Computed values

gas-phase reaction Si(CH3)3(OCH3) + HOSiH2OSiH2OH → Si(CH3)3(OSiH2OSiH2OH) + CH3OH, second reactant: a molecular model of a pair of neighbouring silanols; surface modeled: silica
functional: PBE0-D3(BJ)//ωB97X-D3(BJ)
remark: not checked against measurements
reaction enthalpy ΔH$_r$ (298 K): -23.9 kJ mol⁻¹

vapor-phase conversion of MoOF$_4$ and Al(CH$_3$)$_3$ into MoO(CH$_3$)F$_3$ and Al(CH$_3$)$_2$F by exchange of ligands
functional: r2SCAN-D4//ωB97X-D3(BJ)
remark: not checked against measurements
reaction enthalpy ΔH$_r$ (298 K): -69.9 kJ mol⁻¹

gas-phase reaction TiEt4 + H2S → TiEt3(SH) + C2H6
functional: ωB97M-V//PBE0-D3(BJ)
remark: not checked against measurements
ΔrH(298 K): -138.8 kJ mol⁻¹
Δ$_r$G (298 K, 1 bar): -137 kJ mol⁻¹
Δ$_r$G (500 K, 1 bar): -136 kJ mol⁻¹
Δ$_r$G (700 K, 1 bar): -134 kJ mol⁻¹

the gas-phase reaction Hf(nPr)(OMe)3 → HfH(OMe)3 + propene
functional: r2SCAN-D4//PBE0-D3(BJ)
remark: not checked against measurements
ΔrH(298 K): 111.1 kJ mol⁻¹

gas-phase reaction Al(CH3CH(CH3)O)(CH3)2 + SiH(NH2)3 → AlH(CH3CH(CH3)O)(CH3) + Si(CH3)(NH2)3, second reactant: a molecular model of a hydride on nitride; surface modeled: silicon nitride
functional: PBE0-D3(BJ)//ωB97X-D3(BJ)
remark: not checked against measurements; the pair has a much lower bound form, so the molecule may stay on the site instead
reaction enthalpy ΔH$_r$ (298 K): -3.7 kJ mol⁻¹

gas-phase reaction Al(N(CH3)2)2(acac) → Al(N(CH3)2)2 + acac, acac: acetylacetonate
functional: rev-vdW-DF2//PBE0-D3(BJ)
remark: not checked against measurements
heat of reaction, ΔH, at 298 K: 534.7 kJ mol⁻¹

the gas-phase ligand exchange Ni(CH2CHCH2)Cp + Si2H6 → NiHCp + CH2CHCH2SiH2SiH3
functional: ωB97M-V//ωB97X-D3(BJ)
remark: not checked against measurements
reaction enthalpy ΔH$_r$ (298 K): 92.4 kJ mol⁻¹
ΔG$_r$ at 1 bar and 100 °C: 71.3 kJ mol⁻¹
ΔG$_r$ at 1 bar and 200 °C: 66.1 kJ mol⁻¹
ΔG$_r$ at 1 bar and 300 °C: 61.0 kJ mol⁻¹
ΔG$_r$ at 1 bar and 400 °C: 56.0 kJ mol⁻¹

gas-phase reaction InH2(SMe) → InH + MeSH
functional: PBE0-D3(BJ)
remark: not checked against measurements
ΔrH(298 K): 92.9 kJ mol⁻¹
entropy of reaction, ΔS$_{rxn}$ (T = 298 K, P = 1 bar): 128 J/(mol K)

gas-phase reaction AlH2Cp → AlH2 + Cp
functional: optB88-vdW//PBE0-D3(BJ)
remark: not checked against measurements
heat of reaction, ΔH, at 298 K: 310.2 kJ mol⁻¹

vapor-phase conversion of MoO$_2$I$_2$ and Zn(C$_2$H$_5$)$_2$ into MoO$_2$(C$_2$H$_5$)I and Zn(C$_2$H$_5$)I by exchange of ligands
functional: ωB97M-V//ωB97X-D3(BJ)
remark: not checked against measurements
reaction enthalpy ΔH$_r$ (298 K): -72.1 kJ mol⁻¹
ΔG$_r$ at 1 bar and 100 °C: -74.5 kJ mol⁻¹
ΔG$_r$ at 1 bar and 200 °C: -75.3 kJ mol⁻¹
ΔG$_r$ at 1 bar and 300 °C: -76.0 kJ mol⁻¹
ΔG$_r$ at 1 bar and 400 °C: -76.8 kJ mol⁻¹

gas-phase reaction Ta(vinyl)Cl4 → TaHCl4 + C2H2
functional: ωB97M-V//PBE0-D3(BJ)
remark: not checked against measurements
ΔrH(298 K): 169.7 kJ mol⁻¹
Δ$_r$G (298 K, 1 bar): 129 kJ mol⁻¹
Δ$_r$G (500 K, 1 bar): 100 kJ mol⁻¹
Δ$_r$G (700 K, 1 bar): 71 kJ mol⁻¹

the gas-phase silylation GeH4 + Si2H6 → GeH3SiH3 + SiH4
functional: CCSD(T)//ωB97X-D3(BJ)
remark: not checked against measurements
reaction enthalpy ΔH$_r$ (298 K): -15.3 kJ mol⁻¹